Computed values

orthorhombic InAsO$_{4}$ (No. 63) by DFT-PBE => effective electron mass m$_{n}$* in the direction of lowest mass 0.26 m_0, electron effective mass in the heaviest direction 0.34 m_0, conduction-band density of states effective mass 0.29 m_0, energy of the next band above the CBM at the same k-point, relative to the CBM 3.09 eV, minimum CB to CB+1 separation ΔE$_{min}$ around the CBM 2.89 eV, lowest hole effective mass in any crystal direction 1.06 m_0
orthorhombic HgCdAsBr (No. 24) by DFT (r2SCAN) => effective electron mass m$_{n}$* in the direction of lowest mass 0.15 m_0, electron effective mass in the heaviest direction 0.17 m_0, conduction-band density of states effective mass 0.15 m_0, energy of the next band above the CBM at the same k-point, relative to the CBM 1.86 eV, minimum CB to CB+1 separation ΔE$_{min}$ around the CBM 1.74 eV, magnitude of the exchange splitting of the conduction band edge 0.00 eV
rhombohedral Ba$_{3}$SnSe$_{3}$S (No. 160) by DFT (r2SCAN) => effective electron mass m$_{n}$* in the direction of lowest mass 0.22 m_0, electron effective mass in the heaviest direction 0.37 m_0, conduction-band density of states effective mass 0.29 m_0, energy of the next band above the CBM at the same k-point, relative to the CBM 0.42 eV, minimum CB to CB+1 separation ΔE$_{min}$ around the CBM 0.36 eV, lowest hole effective mass in any crystal direction 0.30 m_0
trigonal MgAl$_{3}$Te$_{4}$I (No. 156) by r2SCAN+rVV10 => effective electron mass m$_{n}$* in the direction of lowest mass 0.29 m_0, electron effective mass in the heaviest direction 3.18 m_0, conduction-band density of states effective mass 1.98 m_0, energy of the next band above the CBM at the same k-point, relative to the CBM 0.11 eV, minimum CB to CB+1 separation ΔE$_{min}$ around the CBM 0.04 eV, magnitude of the exchange splitting of the conduction band edge 0.00 eV
Cu3TaSe3S (R3m) by DFT-PBE => effective electron mass m$_{n}$* in the direction of lowest mass 1.15 m_0, electron effective mass in the heaviest direction 1.32 m_0, conduction-band density of states effective mass 3.13 m_0, energy of the next band above the CBM at the same k-point, relative to the CBM 0.60 eV, minimum CB to CB+1 separation ΔE$_{min}$ around the CBM 0.36 eV, lowest hole effective mass in any crystal direction 0.90 m_0
Tl2CaO2 (R-3m) by DFT (r2SCAN) => effective electron mass m$_{n}$* in the direction of lowest mass 0.50 m_0, electron effective mass in the heaviest direction 2.23 m_0, conduction-band density of states effective mass 1.89 m_0, energy of the next band above the CBM at the same k-point, relative to the CBM 0.55 eV, minimum CB to CB+1 separation ΔE$_{min}$ around the CBM 0.40 eV, lowest hole effective mass in any crystal direction 0.64 m_0
rhombohedral LuBr$_{3}$ (No. 148) by DFT (r2SCAN) => effective electron mass m$_{n}$* in the direction of lowest mass 1.05 m_0, electron effective mass in the heaviest direction 27.8 m_0, conduction-band density of states effective mass 6.73 m_0, energy of the next band above the CBM at the same k-point, relative to the CBM 0.40 eV, minimum CB to CB+1 separation ΔE$_{min}$ around the CBM 0.05 eV, lowest hole effective mass in any crystal direction 0.64 m_0
SbSeI (Pnma) by r2SCAN+rVV10 => effective electron mass m$_{n}$* in the direction of lowest mass 0.20 m_0, electron effective mass in the heaviest direction 1.02 m_0, conduction-band density of states effective mass 1.03 m_0, energy of the next band above the CBM at the same k-point, relative to the CBM 0.11 eV, minimum CB to CB+1 separation ΔE$_{min}$ around the CBM 0.00 eV, lowest hole effective mass in any crystal direction 0.92 m_0
orthorhombic SbSeCl (No. 62) by DFT (r2SCAN) => effective electron mass m$_{n}$* in the direction of lowest mass 0.26 m_0, electron effective mass in the heaviest direction 0.83 m_0, conduction-band density of states effective mass 1.19 m_0, energy of the next band above the CBM at the same k-point, relative to the CBM 0.46 eV, minimum CB to CB+1 separation ΔE$_{min}$ around the CBM 0.05 eV, lowest hole effective mass in any crystal direction 0.62 m_0
NaMnSb (P4/nmm) by DFT (r2SCAN) => effective electron mass m$_{n}$* in the direction of lowest mass 1.15 m_0, electron effective mass in the heaviest direction 1.20 m_0, conduction-band density of states effective mass 2.29 m_0, energy of the next band above the CBM at the same k-point, relative to the CBM 0.00 eV, minimum CB to CB+1 separation ΔE$_{min}$ around the CBM 0.00 eV, lowest hole effective mass in any crystal direction 0.44 m_0
monoclinic GeCl$_{2}$ (No. 14) by DFT (r2SCAN) => effective electron mass m$_{n}$* in the direction of lowest mass 0.24 m_0, electron effective mass in the heaviest direction 2.64 m_0, conduction-band density of states effective mass 1.78 m_0, energy of the next band above the CBM at the same k-point, relative to the CBM 0.23 eV, minimum CB to CB+1 separation ΔE$_{min}$ around the CBM 0.02 eV, lowest hole effective mass in any crystal direction 0.76 m_0
Zr2Ni2InSb (P-4m2) by r2SCAN+rVV10 => effective electron mass m$_{n}$* in the direction of lowest mass 0.57 m_0, electron effective mass in the heaviest direction 4.48 m_0, conduction-band density of states effective mass 1.61 m_0, energy of the next band above the CBM at the same k-point, relative to the CBM 1.30 eV, minimum CB to CB+1 separation ΔE$_{min}$ around the CBM 0.49 eV, lowest hole effective mass in any crystal direction 0.17 m_0
monoclinic AgSbS$_{2}$ (No. 15) by DFT (r2SCAN) => effective electron mass m$_{n}$* in the direction of lowest mass 0.18 m_0, electron effective mass in the heaviest direction 1.46 m_0, conduction-band density of states effective mass 1.04 m_0, energy of the next band above the CBM at the same k-point, relative to the CBM 0.32 eV, minimum CB to CB+1 separation ΔE$_{min}$ around the CBM 0.02 eV, lowest hole effective mass in any crystal direction 0.21 m_0
orthorhombic SiSeS (No. 46) by a calculation of effective masses (r2SCAN on HSE06's structure, without spin-orbit coupling) => effective electron mass m$_{n}$* in the direction of lowest mass 0.75 m_0, electron effective mass in the heaviest direction 1.55 m_0, conduction-band density of states effective mass 1.79 m_0, energy of the next band above the CBM at the same k-point, relative to the CBM 0.84 eV, minimum CB to CB+1 separation ΔE$_{min}$ around the CBM 0.40 eV, average hole effective mass 2.44 m_0
LiZnF3 (R3c) by DFT (r2SCAN) => effective electron mass m$_{n}$* in the direction of lowest mass 0.54 m_0, electron effective mass in the heaviest direction 0.57 m_0, conduction-band density of states effective mass 0.55 m_0, energy of the next band above the CBM at the same k-point, relative to the CBM 4.79 eV, minimum CB to CB+1 separation ΔE$_{min}$ around the CBM 4.60 eV, lowest hole effective mass in any crystal direction 2.38 m_0
trigonal YZnSnH (No. 156) by DFT (r2SCAN) => effective electron mass m$_{n}$* in the direction of lowest mass 0.12 m_0, electron effective mass in the heaviest direction 0.59 m_0, conduction-band density of states effective mass 0.55 m_0, energy of the next band above the CBM at the same k-point, relative to the CBM 1.51 eV, minimum CB to CB+1 separation ΔE$_{min}$ around the CBM 1.12 eV, lowest hole effective mass in any crystal direction 0.11 m_0
trigonal As$_{2}$Te$_{3}$ (No. 164) by DFT (r2SCAN) => effective electron mass m$_{n}$* in the direction of lowest mass 0.09 m_0, electron effective mass in the heaviest direction 0.16 m_0, conduction-band density of states effective mass 0.53 m_0, energy of the next band above the CBM at the same k-point, relative to the CBM 0.57 eV, minimum CB to CB+1 separation ΔE$_{min}$ around the CBM 0.39 eV, lowest hole effective mass in any crystal direction 0.19 m_0; vs experimental value: As2Te3 (C2/m): electron mass 0.36 m_e (300 K); As2Te3 (monoclinic, P21/c): hole mass 0.5 m_e (density-of-states)
orthorhombic CaY$_{2}$H$_{4}$O$_{2}$ (No. 44) by DFT (r2SCAN) => effective electron mass m$_{n}$* in the direction of lowest mass 1.09 m_0, electron effective mass in the heaviest direction 4.49 m_0, conduction-band density of states effective mass 4.84 m_0, energy of the next band above the CBM at the same k-point, relative to the CBM 1.59 eV, minimum CB to CB+1 separation ΔE$_{min}$ around the CBM 0.48 eV, lowest hole effective mass in any crystal direction 0.69 m_0
hexagonal ordered BSe$_{0.5}$S$_{0.5}$ (No. 186) by DFT (r2SCAN) => effective electron mass m$_{n}$* in the direction of lowest mass 0.34 m_0, electron effective mass in the heaviest direction 1.69 m_0, conduction-band density of states effective mass 3.31 m_0, energy of the next band above the CBM at the same k-point, relative to the CBM 0.32 eV, minimum CB to CB+1 separation ΔE$_{min}$ around the CBM 0.00 eV, lowest hole effective mass in any crystal direction 0.31 m_0
orthorhombic CsYZnTe$_{3}$ (No. 63) by a calculation of effective masses (r2SCAN on HSE06's structure, without spin-orbit coupling) => effective electron mass m$_{n}$* in the direction of lowest mass 0.24 m_0, electron effective mass in the heaviest direction 3.43 m_0, conduction-band density of states effective mass 0.79 m_0, energy of the next band above the CBM at the same k-point, relative to the CBM 0.45 eV, minimum CB to CB+1 separation ΔE$_{min}$ around the CBM 0.28 eV, average hole effective mass 0.51 m_0
tetragonal Cd$_{5}$Si$_{5}$Sb$_{2}$As$_{8}$ (No. 82) by DFT (r2SCAN) => effective electron mass m$_{n}$* in the direction of lowest mass 0.07 m_0, electron effective mass in the heaviest direction 0.08 m_0, conduction-band density of states effective mass 0.07 m_0, energy of the next band above the CBM at the same k-point, relative to the CBM 0.46 eV, minimum CB to CB+1 separation ΔE$_{min}$ around the CBM 0.37 eV, magnitude of the exchange splitting of the conduction band edge 0.00 eV
RbSnSb (P63mc) by DFT (r2SCAN) => effective electron mass m$_{n}$* in the direction of lowest mass 0.11 m_0, electron effective mass in the heaviest direction 0.16 m_0, conduction-band density of states effective mass 0.115 m_0, energy of the next band above the CBM at the same k-point, relative to the CBM 0.53 eV, lowest hole effective mass in any crystal direction 0.146 m_0, maximum eigenvalue of the hole effective-mass tensor 0.883 m_0
tetragonal MgBeSe$_{2}$ (No. 122) by DFT (r2SCAN) => effective electron mass m$_{n}$* in the direction of lowest mass 0.36 m_0, electron effective mass in the heaviest direction 0.49 m_0, conduction-band density of states effective mass 0.39 m_0, energy of the next band above the CBM at the same k-point, relative to the CBM 0.52 eV, minimum CB to CB+1 separation ΔE$_{min}$ around the CBM 0.52 eV, lowest hole effective mass in any crystal direction 0.82 m_0
monoclinic Hg$_{2}$GeSe$_{2}$S$_{2}$ (No. 5) by DFT (r2SCAN) => effective electron mass m$_{n}$* in the direction of lowest mass 0.13 m_0, electron effective mass in the heaviest direction 0.17 m_0, conduction-band density of states effective mass 0.15 m_0, energy of the next band above the CBM at the same k-point, relative to the CBM 1.68 eV, minimum CB to CB+1 separation ΔE$_{min}$ around the CBM 1.58 eV, lowest hole effective mass in any crystal direction 0.23 m_0
monoclinic Ba$_{2}$MnCd$_{3}$As$_{4}$ (No. 11) by r2SCAN+rVV10 => effective electron mass m$_{n}$* in the direction of lowest mass 0.64 m_0, electron effective mass in the heaviest direction 1.39 m_0, conduction-band density of states effective mass 1.65 m_0, energy of the next band above the CBM at the same k-point, relative to the CBM 0.02 eV, minimum CB to CB+1 separation ΔE$_{min}$ around the CBM 0.00 eV, magnitude of the exchange splitting of the conduction band edge 0.00 eV
rhombohedral Ag$_{3}$RhNb$_{2}$S$_{6}$ (No. 166) by DFT (r2SCAN) => effective electron mass m$_{n}$* in the direction of lowest mass 0.46 m_0, electron effective mass in the heaviest direction 0.54 m_0, conduction-band density of states effective mass 2.03 m_0, energy of the next band above the CBM at the same k-point, relative to the CBM 0.78 eV, minimum CB to CB+1 separation ΔE$_{min}$ around the CBM 0.40 eV, lowest hole effective mass in any crystal direction 0.43 m_0
rhombohedral Mg$_{2}$AsI (No. 166) by DFT (r2SCAN) => effective electron mass m$_{n}$* in the direction of lowest mass 0.343 m_0, electron effective mass in the heaviest direction 1.745 m_0, conduction-band density of states effective mass 2.029 m_0, energy of the next band above the CBM at the same k-point, relative to the CBM 0.14 eV, lowest hole effective mass in any crystal direction 0.912 m_0, maximum eigenvalue of the hole effective-mass tensor 12.175 m_0
InTeI (Cmc21) by DFT (r2SCAN) => effective electron mass m$_{n}$* in the direction of lowest mass 0.18 m_0, electron effective mass in the heaviest direction 0.41 m_0, conduction-band density of states effective mass 0.23 m_0, energy of the next band above the CBM at the same k-point, relative to the CBM 0.73 eV, minimum CB to CB+1 separation ΔE$_{min}$ around the CBM 0.59 eV, magnitude of the exchange splitting of the conduction band edge 0.00 eV
monoclinic WMoTe$_{3}$Se (No. 6) by a calculation of effective masses (r2SCAN on HSE06's structure, without spin-orbit coupling) => effective electron mass m$_{n}$* in the direction of lowest mass 0.61 m_0, electron effective mass in the heaviest direction 1.92 m_0, conduction-band density of states effective mass 1.38 m_0, energy of the next band above the CBM at the same k-point, relative to the CBM 0.32 eV, minimum CB to CB+1 separation ΔE$_{min}$ around the CBM 0.29 eV, average hole effective mass 0.97 m_0
Ca6GeN2Se (Cmmm) by DFT (r2SCAN) => effective electron mass m$_{n}$* in the direction of lowest mass 0.16 m_0, electron effective mass in the heaviest direction 0.83 m_0, conduction-band density of states effective mass 0.35 m_0, energy of the next band above the CBM at the same k-point, relative to the CBM 0.18 eV, minimum CB to CB+1 separation ΔE$_{min}$ around the CBM 0.13 eV, lowest hole effective mass in any crystal direction 0.14 m_0
orthorhombic AgI (No. 63) by DFT (r2SCAN) => effective electron mass m$_{n}$* in the direction of lowest mass 0.20 m_0, electron effective mass in the heaviest direction 0.31 m_0, conduction-band density of states effective mass 0.23 m_0, energy of the next band above the CBM at the same k-point, relative to the CBM 1.10 eV, minimum CB to CB+1 separation ΔE$_{min}$ around the CBM 1.02 eV, lowest hole effective mass in any crystal direction 0.24 m_0; vs experimental value: AgI (phase not stated): electron mass 0.53 m_e (weighted average over directions)
chalcopyrite AgFeSe$_{2}$ by a calculation of effective masses (r2SCAN on HSE06's structure, without spin-orbit coupling) => effective electron mass m$_{n}$* in the direction of lowest mass 1.26 m_0, electron effective mass in the heaviest direction 2.11 m_0, conduction-band density of states effective mass 1.72 m_0, energy of the next band above the CBM at the same k-point, relative to the CBM 0.17 eV, minimum CB to CB+1 separation ΔE$_{min}$ around the CBM 0.06 eV, magnitude of the exchange splitting of the conduction band edge 0.00 eV